Relaxed structures from a DFT study of In on Ga's site at the P core of the Lomer edge dislocation in GaP (F-43m)

They can include metastable forms and reference structures, such as a clean host or a free molecule. Learned potentials proposed many of the starting structures, and made any amorphous part.

The defect in the dipole's cell (Ga279InP280), relaxed in r2SCAN:
560
Lattice="19.1433 -19.3605 -1.9294 19.1434 19.3605 1.9258 0 0 15.4207" pbc="T T T"
P 33.334 -4.849 -0.104
Ga 19.178 -17.289 -0.002
P 17.365 -15.866 -0.002
P 21.191 -15.914 -0.002
Ga 19.656 -11.772 -0.002
Ga 23.493 -11.805 -0.003
Ga 15.908 -11.668 -0.002
Ga 12.145 -11.504 -0.001
P 25.491 -10.459 -0.003
P 21.592 -10.389 -0.003
P 10.206 -10.253 -0.001
P 14.077 -10.259 -0.002
P 17.82 -10.336 -0.002
Ga 8.295 -6.413 -0.001
Ga 12.119 -6.413 -0.002
Ga 15.871 -6.31 -0.002
Ga 19.59 -6.222 -0.002
Ga 23.447 -6.211 -0.003
Ga 31.303 -6.155 -0.023
Ga 27.374 -6.13 -0.004
P 10.207 -5.159 -0.001
P 6.459 -5.023 -0.001
P 13.955 -5.024 -0.001
P 17.656 -4.841 -0.002
P 21.467 -4.828 -0.002
P 25.351 -4.773 -0.003
P 29.344 -4.66 -0.003
Ga 8.999 -1.189 -0.002
Ga 11.42 -1.191 -0.001
Ga 5.331 -0.789 -0.002
Ga 15.089 -0.792 -0.002
Ga 1.48 -0.71 -0.003
Ga 18.944 -0.716 -0.002
Ga 22.828 -0.67 -0.003
Ga 26.778 -0.572 -0.005
Ga 31.891 -0.555 -0.014
Ga 35.905 -0.631 -0.025
P 18.812 -18.626 1.936
Ga 17.583 -14.506 1.926
Ga 21.399 -14.549 1.926
P 23.408 -13.201 1.925
P 19.543 -13.139 1.926
P 15.837 -12.992 1.926
Ga 10.206 -8.962 1.927
Ga 14.067 -8.966 1.926
Ga 17.823 -8.996 1.926
Ga 21.597 -8.999 1.925
Ga 25.483 -9.028 1.925
P 8.272 -7.703 1.927
P 12.141 -7.703 1.926
P 15.947 -7.625 1.926
P 19.689 -7.591 1.925
P 23.529 -7.615 1.925
P 27.415 -7.567 1.925
Ga 10.211 -3.881 1.927
Ga 6.585 -3.716 1.927
Ga 13.838 -3.716 1.926
Ga 17.463 -3.484 1.925
Ga 21.28 -3.453 1.925
Ga 25.209 -3.375 1.925
In 33.5 -3.347 1.929
Ga 29.307 -3.219 1.924
P 8.457 -2.427 1.926
P 11.966 -2.428 1.927
P 4.931 -2.126 1.927
P 15.496 -2.129 1.926
P 19.282 -2.065 1.926
P 23.136 -2.033 1.925
P 27.128 -1.926 1.925
P 35.683 -1.946 1.924
P 31.42 -1.848 1.925
Ga 7.862 1.831 1.927
Ga 12.556 1.829 1.926
Ga 3.89 2.014 1.927
Ga 16.529 2.01 1.926
Ga 20.388 2.057 1.925
Ga 24.174 2.119 1.925
Ga 34.526 2.12 1.924
Ga 27.699 2.58 1.925
Ga 30.999 2.585 1.924
P 10.208 2.982 1.927
P 5.992 3.33 1.927
P 14.425 3.327 1.926
P 18.374 3.438 1.926
P 22.192 3.49 1.926
P 25.755 3.774 1.925
P 32.945 3.775 1.924
P 29.347 4.128 1.925
Ga 8.267 7.411 1.927
Ga 12.145 7.41 1.926
Ga 16.066 7.55 1.926
Ga 19.903 7.585 1.926
Ga 23.648 7.691 1.925
Ga 27.41 7.857 1.925
P 10.205 8.876 1.926
P 14.065 8.898 1.926
P 17.966 8.966 1.926
P 21.736 9.024 1.925
P 25.478 9.102 1.925
Ga 16.117 13.124 1.906
Ga 19.964 13.139 1.926
Ga 23.686 13.051 1.925
P 18.086 14.534 1.927
P 21.901 14.521 1.926
Ga 19.181 -17.288 3.862
P 17.365 -15.866 3.854
P 21.192 -15.913 3.856
Ga 19.656 -11.772 3.853
Ga 23.493 -11.805 3.853
Ga 15.908 -11.668 3.854
Ga 12.145 -11.503 3.854
P 25.491 -10.459 3.853
P 21.592 -10.389 3.853
P 10.206 -10.252 3.854
P 14.077 -10.259 3.854
P 17.82 -10.336 3.854
Ga 8.295 -6.413 3.854
Ga 12.119 -6.413 3.854
Ga 15.871 -6.31 3.854
Ga 19.59 -6.222 3.853
Ga 23.447 -6.211 3.853
Ga 31.301 -6.156 3.871
Ga 27.374 -6.131 3.853
P 10.207 -5.16 3.854
P 6.459 -5.023 3.854
P 13.955 -5.024 3.854
P 17.656 -4.84 3.853
P 21.467 -4.828 3.853
P 25.35 -4.773 3.852
P 29.343 -4.659 3.852
Ga 8.999 -1.189 3.854
Ga 11.42 -1.19 3.854
Ga 5.331 -0.789 3.856
Ga 15.089 -0.792 3.853
Ga 1.48 -0.71 3.858
Ga 18.944 -0.715 3.853
Ga 22.828 -0.67 3.854
Ga 26.778 -0.572 3.856
Ga 31.89 -0.554 3.863
Ga 35.905 -0.63 3.874
P 7.43 0.516 3.855
P 12.989 0.514 3.854
P 3.527 0.669 3.856
P 16.895 0.665 3.853
P 20.769 0.712 3.853
P 24.655 0.786 3.854
P 34.043 0.785 3.851
P 28.228 1.301 3.854
P 30.465 1.323 3.864
Ga 10.207 4.448 3.854
Ga 6.152 4.713 3.855
Ga 14.263 4.711 3.854
Ga 18.162 4.805 3.853
Ga 21.975 4.851 3.853
Ga 25.657 5.095 3.853
Ga 33.042 5.097 3.852
Ga 29.348 5.373 3.854
P 8.247 5.966 3.854
P 12.166 5.965 3.854
P 16.152 6.155 3.854
P 20.016 6.217 3.853
P 23.72 6.367 3.853
P 27.415 6.576 3.853
P 31.283 6.575 3.852
Ga 10.204 10.32 3.854
Ga 14.072 10.329 3.854
Ga 17.96 10.358 3.853
Ga 21.733 10.364 3.853
Ga 25.488 10.395 3.853
P 16.026 11.743 3.854
P 23.609 11.737 3.853
P 12.136 11.79 3.854
P 19.866 11.769 3.853
Ga 18.316 15.912 3.853
Ga 22.113 15.878 3.853
P 20.304 17.301 3.853
P 33.333 -4.852 3.958
P 18.789 -18.644 5.781
Ga 17.582 -14.505 5.781
Ga 21.399 -14.549 5.783
P 23.407 -13.2 5.781
P 19.543 -13.139 5.781
P 15.837 -12.991 5.782
Ga 10.206 -8.961 5.782
Ga 14.068 -8.965 5.781
Ga 17.823 -8.996 5.781
Ga 21.597 -8.999 5.78
Ga 25.482 -9.028 5.78
P 8.272 -7.703 5.782
P 12.141 -7.703 5.781
P 15.947 -7.624 5.781
P 19.689 -7.59 5.781
P 23.529 -7.615 5.78
P 27.415 -7.569 5.781
Ga 10.207 -3.88 5.782
Ga 6.577 -3.715 5.782
Ga 13.837 -3.716 5.782
Ga 17.464 -3.484 5.781
Ga 21.284 -3.453 5.78
Ga 25.221 -3.374 5.78
Ga 33.476 -3.378 5.811
Ga 29.347 -3.228 5.78
P 8.451 -2.427 5.781
P 11.964 -2.429 5.782
P 4.918 -2.128 5.782
P 15.496 -2.129 5.781
P 19.284 -2.066 5.781
P 23.143 -2.034 5.781
P 35.558 -2.029 5.778
P 27.15 -1.928 5.781
P 31.547 -1.929 5.781
Ga 7.861 1.831 5.783
Ga 12.556 1.829 5.782
Ga 3.889 2.014 5.784
Ga 16.529 2.01 5.781
Ga 20.388 2.057 5.781
Ga 24.173 2.119 5.781
Ga 34.524 2.122 5.779
Ga 27.698 2.58 5.783
Ga 30.998 2.594 5.79
P 10.207 2.982 5.782
P 5.991 3.33 5.782
P 14.425 3.327 5.781
P 18.374 3.438 5.781
P 22.192 3.491 5.781
P 25.754 3.773 5.781
P 32.946 3.779 5.782
P 29.343 4.132 5.785
Ga 8.267 7.411 5.782
Ga 12.145 7.41 5.782
Ga 16.066 7.55 5.781
Ga 19.903 7.585 5.78
Ga 23.648 7.691 5.78
Ga 27.41 7.858 5.781
P 10.205 8.876 5.782
P 14.065 8.898 5.781
P 17.966 8.967 5.781
P 21.736 9.024 5.78
P 25.478 9.102 5.78
Ga 16.118 13.124 5.8
Ga 19.964 13.139 5.781
Ga 23.686 13.051 5.781
P 18.086 14.534 5.78
P 21.901 14.521 5.78
Ga 19.169 -17.3 7.709
P 17.364 -15.867 7.708
P 21.184 -15.919 7.708
Ga 19.655 -11.771 7.708
Ga 23.493 -11.805 7.708
Ga 15.908 -11.666 7.709
Ga 12.146 -11.501 7.709
P 25.491 -10.459 7.708
P 21.592 -10.389 7.708
P 10.206 -10.251 7.709
P 14.077 -10.257 7.709
P 17.821 -10.334 7.709
Ga 8.294 -6.412 7.71
Ga 12.118 -6.413 7.709
Ga 15.871 -6.309 7.709
Ga 19.591 -6.222 7.708
Ga 23.449 -6.21 7.708
Ga 27.377 -6.131 7.708
Ga 31.319 -6.134 7.711
P 10.206 -5.159 7.709
P 6.458 -5.023 7.71
P 13.955 -5.024 7.709
P 17.657 -4.84 7.708
P 21.468 -4.828 7.708
P 25.354 -4.773 7.708
P 33.345 -4.778 7.725
P 29.349 -4.66 7.708
Ga 8.996 -1.189 7.709
Ga 11.418 -1.19 7.709
Ga 5.324 -0.791 7.71
Ga 15.089 -0.792 7.709
Ga 1.468 -0.713 7.71
Ga 18.945 -0.716 7.708
Ga 22.83 -0.671 7.708
Ga 35.871 -0.669 7.707
Ga 26.781 -0.575 7.708
Ga 31.918 -0.572 7.707
P 7.425 0.514 7.709
P 12.989 0.513 7.709
P 3.519 0.666 7.71
P 16.895 0.664 7.708
P 20.77 0.711 7.708
P 24.657 0.784 7.708
P 34.045 0.787 7.707
P 28.23 1.296 7.708
P 30.471 1.299 7.708
Ga 10.207 4.447 7.71
Ga 6.151 4.712 7.71
Ga 14.263 4.71 7.709
Ga 18.162 4.804 7.709
Ga 21.975 4.851 7.708
Ga 25.657 5.095 7.709
Ga 33.043 5.099 7.709
Ga 29.347 5.377 7.712
P 8.246 5.965 7.71
P 12.166 5.964 7.709
P 16.152 6.154 7.709
P 20.016 6.217 7.708
P 23.72 6.367 7.708
P 27.413 6.578 7.71
P 31.283 6.576 7.708
Ga 10.199 10.311 7.716
Ga 14.073 10.324 7.712
Ga 17.968 10.347 7.715
Ga 21.734 10.364 7.708
Ga 25.488 10.395 7.708
P 16.036 11.724 7.723
P 23.61 11.737 7.708
P 12.128 11.774 7.723
P 19.867 11.768 7.709
Ga 18.272 15.909 7.708
Ga 22.093 15.878 7.708
P 20.274 17.297 7.708
P 18.788 -18.645 9.636
Ga 17.582 -14.506 9.635
Ga 21.398 -14.549 9.633
P 23.407 -13.201 9.634
P 19.542 -13.139 9.635
P 15.837 -12.991 9.636
Ga 10.206 -8.961 9.637
Ga 14.068 -8.965 9.637
Ga 17.823 -8.995 9.637
Ga 21.597 -8.999 9.635
Ga 25.483 -9.028 9.635
P 8.271 -7.702 9.637
P 12.141 -7.702 9.637
P 15.947 -7.624 9.637
P 19.69 -7.59 9.636
P 23.53 -7.614 9.635
P 27.416 -7.568 9.635
Ga 10.206 -3.88 9.637
Ga 6.576 -3.715 9.637
Ga 13.837 -3.716 9.637
Ga 17.464 -3.483 9.636
Ga 21.284 -3.453 9.636
Ga 25.222 -3.374 9.635
Ga 33.478 -3.374 9.635
Ga 29.351 -3.226 9.635
P 8.45 -2.427 9.637
P 11.963 -2.428 9.637
P 4.917 -2.128 9.638
P 15.496 -2.129 9.636
P 19.284 -2.066 9.636
P 23.144 -2.034 9.636
P 35.556 -2.032 9.635
P 27.152 -1.929 9.635
P 31.548 -1.927 9.635
Ga 7.858 1.83 9.637
Ga 12.556 1.829 9.636
Ga 3.884 2.012 9.637
Ga 16.529 2.01 9.636
Ga 20.389 2.057 9.636
Ga 24.175 2.118 9.635
Ga 34.526 2.121 9.635
Ga 27.7 2.577 9.635
Ga 31 2.58 9.635
P 10.206 2.98 9.636
P 5.988 3.328 9.637
P 14.425 3.326 9.636
P 18.375 3.437 9.636
P 22.194 3.489 9.635
P 25.757 3.772 9.635
P 32.944 3.774 9.635
P 29.349 4.124 9.635
Ga 8.265 7.408 9.639
Ga 12.145 7.407 9.638
Ga 16.066 7.548 9.637
Ga 19.906 7.581 9.638
Ga 23.649 7.692 9.636
Ga 27.409 7.861 9.636
P 10.202 8.87 9.641
P 14.065 8.894 9.639
P 17.969 8.96 9.641
P 21.736 9.023 9.636
P 25.477 9.104 9.636
Ga 16.11 13.145 9.64
Ga 19.965 13.138 9.636
Ga 23.685 13.052 9.636
P 18.088 14.532 9.636
P 21.899 14.521 9.636
P 33.345 -4.778 11.546
Ga 19.18 -17.288 11.555
P 17.365 -15.867 11.562
P 21.191 -15.913 11.56
Ga 19.655 -11.772 11.563
Ga 23.492 -11.806 11.562
Ga 15.908 -11.668 11.564
Ga 12.145 -11.503 11.564
P 25.491 -10.46 11.562
P 21.592 -10.389 11.563
P 10.206 -10.252 11.564
P 14.077 -10.259 11.564
P 17.82 -10.336 11.564
Ga 8.294 -6.412 11.565
Ga 12.119 -6.412 11.564
Ga 15.871 -6.309 11.564
Ga 19.591 -6.222 11.563
Ga 23.449 -6.21 11.563
Ga 27.377 -6.131 11.563
Ga 31.319 -6.134 11.56
P 10.206 -5.159 11.565
P 6.458 -5.023 11.565
P 13.955 -5.023 11.564
P 17.657 -4.84 11.564
P 21.468 -4.828 11.563
P 25.354 -4.773 11.563
P 29.349 -4.66 11.562
Ga 8.996 -1.189 11.564
Ga 11.417 -1.19 11.564
Ga 5.324 -0.791 11.565
Ga 15.089 -0.792 11.564
Ga 1.468 -0.713 11.565
Ga 18.945 -0.716 11.563
Ga 22.83 -0.671 11.563
Ga 35.871 -0.669 11.562
Ga 26.781 -0.575 11.563
Ga 31.918 -0.573 11.563
P 7.425 0.514 11.565
P 12.989 0.513 11.564
P 3.519 0.666 11.565
P 16.895 0.664 11.563
P 20.77 0.711 11.563
P 24.657 0.784 11.563
P 34.044 0.787 11.562
P 28.23 1.296 11.562
P 30.471 1.299 11.562
Ga 10.206 4.445 11.564
Ga 6.149 4.711 11.564
Ga 14.264 4.708 11.564
Ga 18.163 4.802 11.564
Ga 21.978 4.848 11.563
Ga 25.658 5.095 11.562
Ga 33.043 5.098 11.561
Ga 29.347 5.376 11.559
P 8.244 5.962 11.564
P 12.166 5.961 11.564
P 16.153 6.151 11.564
P 20.018 6.213 11.563
P 23.72 6.366 11.563
P 27.414 6.577 11.561
P 31.283 6.576 11.561
Ga 10.204 10.318 11.564
Ga 14.074 10.328 11.564
Ga 17.962 10.355 11.564
Ga 21.734 10.363 11.563
Ga 25.488 10.396 11.564
P 16.029 11.739 11.564
P 23.609 11.737 11.563
P 12.138 11.787 11.565
P 19.867 11.768 11.564
Ga 18.271 15.907 11.564
Ga 22.092 15.878 11.564
P 20.272 17.296 11.564
P 18.811 -18.626 13.482
Ga 17.583 -14.507 13.49
Ga 21.399 -14.549 13.49
P 23.408 -13.201 13.49
P 19.543 -13.139 13.491
P 15.837 -12.992 13.491
Ga 10.207 -8.962 13.492
Ga 14.068 -8.966 13.491
Ga 17.823 -8.996 13.491
Ga 21.596 -8.999 13.49
Ga 25.482 -9.028 13.49
P 8.272 -7.703 13.492
P 12.141 -7.703 13.492
P 15.947 -7.625 13.491
P 19.689 -7.591 13.491
P 23.529 -7.615 13.49
P 27.415 -7.569 13.489
Ga 10.207 -3.88 13.492
Ga 6.577 -3.715 13.492
Ga 13.837 -3.716 13.492
Ga 17.464 -3.483 13.491
Ga 21.284 -3.453 13.491
Ga 25.221 -3.374 13.491
Ga 33.476 -3.38 13.461
Ga 29.348 -3.228 13.49
P 8.451 -2.427 13.492
P 11.964 -2.429 13.492
P 4.918 -2.128 13.493
P 15.496 -2.129 13.491
P 19.284 -2.066 13.491
P 23.143 -2.034 13.491
P 35.558 -2.03 13.492
P 27.15 -1.928 13.49
P 31.547 -1.929 13.489
Ga 7.86 1.831 13.492
Ga 12.556 1.829 13.492
Ga 3.888 2.014 13.491
Ga 16.529 2.01 13.491
Ga 20.389 2.057 13.491
Ga 24.174 2.118 13.49
Ga 34.524 2.121 13.49
Ga 27.698 2.58 13.488
Ga 30.998 2.593 13.481
P 10.207 2.981 13.492
P 5.99 3.329 13.492
P 14.425 3.326 13.492
P 18.374 3.437 13.492
P 22.193 3.49 13.492
P 25.755 3.773 13.489
P 32.945 3.778 13.488
P 29.344 4.131 13.486
Ga 8.264 7.407 13.49
Ga 12.145 7.407 13.491
Ga 16.066 7.547 13.49
Ga 19.906 7.581 13.489
Ga 23.649 7.691 13.49
Ga 27.41 7.857 13.49
P 10.202 8.87 13.488
P 14.065 8.893 13.49
P 17.97 8.96 13.487
P 21.737 9.023 13.491
P 25.479 9.102 13.491
Ga 16.11 13.146 13.489
Ga 19.965 13.138 13.492
Ga 23.685 13.052 13.491
P 18.088 14.532 13.492
P 21.899 14.521 13.492
P 7.43 0.516 15.42
P 12.989 0.514 15.419
P 3.527 0.669 15.42
P 16.895 0.664 15.419
P 20.769 0.712 15.418
P 24.655 0.786 15.418
P 34.043 0.785 15.418
P 28.227 1.301 15.416
P 30.465 1.321 15.407
Ga 10.207 4.447 15.419
Ga 6.151 4.712 15.42
Ga 14.264 4.71 15.419
Ga 18.162 4.804 15.419
Ga 21.976 4.851 15.419
Ga 25.657 5.095 15.417
Ga 33.042 5.097 15.418
Ga 29.349 5.373 15.416
P 8.247 5.965 15.419
P 12.167 5.964 15.419
P 16.152 6.154 15.419
P 20.016 6.217 15.419
P 23.72 6.366 15.418
P 27.415 6.576 15.418
P 31.283 6.575 15.417
Ga 10.199 10.311 15.412
Ga 14.073 10.324 15.416
Ga 17.968 10.347 15.412
Ga 21.735 10.363 15.418
Ga 25.489 10.394 15.418
P 16.037 11.724 15.405
P 23.61 11.736 15.418
P 12.128 11.773 15.406
P 19.867 11.768 15.419
Ga 18.272 15.909 15.42
Ga 22.093 15.878 15.419
P 20.274 17.297 15.419
